DFT results

* Ca3Si2P4 (P2_1/c): r²SCAN elastic constant (C46) 7.3 GPa
* TiSnSe4 (P2/m): r²SCAN+rVV10 elastic constant (C11) 98.9 GPa, elastic constant (C12) 30.3 GPa, elastic constant (C13) 18.9 GPa, elastic constant (C22) 95.0 GPa, elastic constant (C23) 20.2 GPa, elastic constant (C33) 29.5 GPa
* beta-bismuth orthotantalate: r²SCAN elastic constant (C45) -4.4 GPa, elastic constant (C46) -4.7 GPa, elastic constant (C56) -7.2 GPa
* La6As3PSe2 (C2/m): r²SCAN+rVV10 elastic constant (C11) 167 GPa, elastic constant (C12) 26.2 GPa, elastic constant (C13) 30.6 GPa, elastic constant (C22) 131 GPa, elastic constant (C23) 68.1 GPa, elastic constant (C33) 124 GPa
* LuY3O6 (C2): r²SCAN elastic constant (C46) -0.6 GPa
* FeCr2Ti3(PO4)6 (P1): r²SCAN+U elastic constant (C45) 3.5 GPa, elastic constant (C46) 4.2 GPa, elastic constant (C56) 1.5 GPa
* La4AsSe3 (Cmmm): r²SCAN+rVV10 elastic constant (C11) 124 GPa, elastic constant (C12) 20.0 GPa, elastic constant (C13) 78.1 GPa, elastic constant (C22) 181 GPa, elastic constant (C23) 20.4 GPa, elastic constant (C33) 126 GPa
* cadmium(II) sulfide (P6_3mc): r²SCAN+rVV10 elastic constant (C11) 86.1 GPa, elastic constant (C12) 55.7 GPa, elastic constant (C13) 47.1 GPa, elastic constant (C33) 95.3 GPa, elastic constant (C44) 13.8 GPa
* NiGa2Al6 (P-62m): r²SCAN elastic constant (C11) 192 GPa, elastic constant (C12) 51.4 GPa, elastic constant (C13) 37.7 GPa, elastic constant (C33) 161 GPa, elastic constant (C44) 46.2 GPa
* Pb2UO2(PO4)2 (P-1): r²SCAN elastic constant (C11) 135 GPa, elastic constant (C12) 14.2 GPa, elastic constant (C13) 29.8 GPa, elastic constant (C22) 81.3 GPa, elastic constant (C23) 19.2 GPa, elastic constant (C33) 75.2 GPa
* Ni2MnSnO6 (R3): r²SCAN+U elastic constant (C15) 2.4 GPa
* CuAuZn2 (P4/mmm): r²SCAN elastic constant (C11) 168 GPa, elastic constant (C12) 102 GPa, elastic constant (C13) 128 GPa, elastic constant (C33) 155 GPa, elastic constant (C44) 66.4 GPa, elastic constant (C66) 44.6 GPa
* Dy3Sc2S7 (C2/m): r²SCAN elastic constant (C46) 3.2 GPa
* ScSe2S (Cmcm): r²SCAN+rVV10 elastic constant (C44) 15.0 GPa, elastic constant (C55) 72.4 GPa, elastic constant (C66) 15.1 GPa
* Y2SiO5 (Pnma): r²SCAN elastic constant (C44) 110 GPa, elastic constant (C55) 80.0 GPa, elastic constant (C66) 101 GPa
* Hf3Ru4Ge (Pmmm): r²SCAN elastic constant (C11) 389 GPa, elastic constant (C12) 130 GPa, elastic constant (C13) 128 GPa, elastic constant (C22) 343 GPa, elastic constant (C23) 170 GPa, elastic constant (C33) 357 GPa
* Y2MgAu4In (P4/mmm): r²SCAN elastic constant (C11) 125 GPa, elastic constant (C12) 79.1 GPa, elastic constant (C13) 84.0 GPa, elastic constant (C33) 121 GPa, elastic constant (C44) 23.8 GPa, elastic constant (C66) 17.5 GPa
* VMoSi4 (C2/m): r²SCAN elastic constant (C11) 493 GPa, elastic constant (C12) 107 GPa, elastic constant (C13) 59.7 GPa, elastic constant (C22) 316 GPa, elastic constant (C23) 157 GPa, elastic constant (C33) 372 GPa
* WMo (Cm): r²SCAN elastic constant (C44) 126 GPa, elastic constant (C55) 143 GPa, elastic constant (C66) 129 GPa, elastic constant (C15) 19.6 GPa, elastic constant (C25) 1.1 GPa, elastic constant (C35) -19.2 GPa
* brownmillerite-type dicalcium ferrite: r²SCAN+U elastic constant (C11) 211 GPa, elastic constant (C12) 94.2 GPa, elastic constant (C13) 96.2 GPa, elastic constant (C22) 206 GPa, elastic constant (C23) 108 GPa, elastic constant (C33) 227 GPa
* Nb3SiC (Cmcm): r²SCAN elastic constant (C44) 118 GPa, elastic constant (C55) 147 GPa, elastic constant (C66) 166 GPa
* C6H14ClGdN10O7 (P-1): r²SCAN+rVV10 elastic constant (C24) -5.9 GPa, elastic constant (C25) -2.3 GPa, elastic constant (C26) 6.0 GPa, elastic constant (C34) -9.0 GPa, elastic constant (C35) -3.2 GPa, elastic constant (C36) 4.3 GPa
* Ca2Nb3O8 (C2/m): r²SCAN elastic constant (C11) 213 GPa, elastic constant (C12) 76.4 GPa, elastic constant (C13) 87.5 GPa, elastic constant (C22) 243 GPa, elastic constant (C23) 115 GPa, elastic constant (C33) 229 GPa
* Pr2Ni2Sn (Immm): r²SCAN elastic constant (C44) 18.8 GPa, elastic constant (C55) 33.5 GPa, elastic constant (C66) 39.8 GPa
* SrNi(PO4)2 (C2/m): r²SCAN+U elastic constant (C46) -14.2 GPa
* Sc2Pd3Al9 (C2/c): r²SCAN elastic constant (C44) 72.2 GPa, elastic constant (C55) 75.2 GPa, elastic constant (C66) 76.9 GPa, elastic constant (C15) 4.2 GPa, elastic constant (C25) -2.6 GPa, elastic constant (C35) 5.2 GPa
* BaCa(CO3)2 (P21/m): r²SCAN elastic constant (C11) 131 GPa, elastic constant (C12) 31.9 GPa, elastic constant (C13) 35.8 GPa, elastic constant (C22) 147 GPa, elastic constant (C23) 55.9 GPa, elastic constant (C33) 74.1 GPa
* K3SbSe4 (R3c): r²SCAN+rVV10 elastic constant (C11) 22.6 GPa, elastic constant (C12) 13.1 GPa, elastic constant (C13) 14.6 GPa, elastic constant (C33) 28.0 GPa, elastic constant (C44) 9.6 GPa, elastic constant (C14) 2.3 GPa
* HfTi5C6 (C2/m): r²SCAN elastic constant (C11) 506 GPa, elastic constant (C12) 131 GPa, elastic constant (C13) 133 GPa, elastic constant (C22) 506 GPa, elastic constant (C23) 134 GPa, elastic constant (C33) 505 GPa
* C10H8CdN2O2S2 (P2_1/c): r²SCAN+rVV10 elastic constant (C46) -0.2 GPa
* Ti3Ni2RhGa3 (P-62m): r²SCAN elastic constant (C11) 284 GPa, elastic constant (C12) 113 GPa, elastic constant (C13) 131 GPa, elastic constant (C33) 194 GPa, elastic constant (C44) 80.7 GPa
* Zr2CuAl4 (Cmcm): r²SCAN elastic constant (C11) 215 GPa, elastic constant (C12) 60.5 GPa, elastic constant (C13) 92.6 GPa, elastic constant (C22) 219 GPa, elastic constant (C23) 68.6 GPa, elastic constant (C33) 202 GPa